Task: estimate the rev-vdW-DF2 result for As4O2Se3S [Cm] (remark: doubtful: the cell and its end members may not have kept one structure).
Answer: As2OS2–As2OSe2 mixing energy (C2/m endmembers as reference) -0.338 meV atom⁻¹

Task: estimate the GAM result for the (100) surface plane of ordered CdSe0.8Te0.2 [I-4] (4.9 Å thick).
Answer: electron affinity 4.03 eV